{"formula": "InB3N4", "sg": "Cm", "xc": "GFN1-xTB (tight binding)", "remark": "doubtful: it relaxed to a cell whose proportions differ from the given one's by over 8%", "softest optical mode frequency at q = 0 (negative if unstable) [cm-1]": 59.89}
{"formula": "AgTl5", "sg": "I4/mcm", "xc": "HSE12s", "softest optical mode frequency at q = 0 (negative if unstable) [cm-1]": 16.39}
{"formula": "ScPd6Si2", "sg": "P-62m", "xc": "PET-MAD-S 1.6 (machine-learned potential)", "softest optical mode frequency at q = 0 (negative if unstable) [cm-1]": 22.28}
{"formula": "bromoform (CHBr3)", "sg": "P63", "case": "at 3 GPa", "xc": "LDA", "softest optical mode frequency at q = 0 (negative if unstable) [cm-1]": 57.44}
{"formula": "La2NiAgGe4", "sg": "Amm2", "xc": "SevenNet-0 (machine-learned potential)", "softest optical mode frequency at q = 0 (negative if unstable) [cm-1]": 49.93}
{"formula": "MoFe5", "sg": "P-62m", "xc": "MACE-MPA-0 (machine-learned potential)", "softest optical mode frequency at q = 0 (negative if unstable) [cm-1]": 62.26}
{"formula": "ZnSnSe3", "sg": "R-3", "xc": "GGA-PBEsol", "softest optical mode frequency at q = 0 (negative if unstable) [cm-1]": 47.44}
{"formula": "Zn6N", "sg": "P-31m", "xc": "MACE-MPA-0 (machine-learned potential)", "softest optical mode frequency at q = 0 (negative if unstable) [cm-1]": 46.72}